DFT results

Crystal  Symmetry  Theory  Result
Ba2ZnRhO6  Fm-3m  r²SCAN  mean phonon frequency (Ba) 109 cm-1; mean phonon frequency (Zn) 156 cm-1; mean phonon frequency (Rh) 262 cm-1; mean phonon frequency (O) 358 cm-1
NZP-type TlZr2(PO4)3  -  r²SCAN  mean phonon frequency (Tl) 38 cm-1; mean phonon frequency (Zr) 233 cm-1; mean phonon frequency (P) 652 cm-1; mean phonon frequency (O) 492 cm-1
Pb2CrF7  P2_1/c  r2SCAN+U  mean phonon frequency (Pb) 76 cm-1; mean phonon frequency (Cr) 338 cm-1; mean phonon frequency (F) 264 cm-1
RbSm(CO3)2  C2/c  r²SCAN  mean phonon frequency (Rb) 86 cm-1; mean phonon frequency (Sm) 138 cm-1; mean phonon frequency (C) 1008 cm-1; mean phonon frequency (O) 490 cm-1
BiIn2IrO8  Cmmm  r²SCAN  mean phonon frequency (Bi) 147 cm-1; mean phonon frequency (In) 172 cm-1; mean phonon frequency (Ir) 206 cm-1; mean phonon frequency (O) 437 cm-1
SrGe3S4  Pm  r²SCAN  mean phonon frequency (Sr) 117 cm-1; mean phonon frequency (Ge) 133 cm-1; mean phonon frequency (S) 216 cm-1
Ba5OSe4  I4  r2SCAN+rVV10  mean phonon frequency (Ba) 85 cm-1; mean phonon frequency (O) 191 cm-1; mean phonon frequency (Se) 113 cm-1
BaCu2SiSe3S  P1  r2SCAN+rVV10  mean phonon frequency (Ba) 83 cm-1; mean phonon frequency (Cu) 104 cm-1; mean phonon frequency (Si) 363 cm-1; mean phonon frequency (Se) 149 cm-1; mean phonon frequency (S) 241 cm-1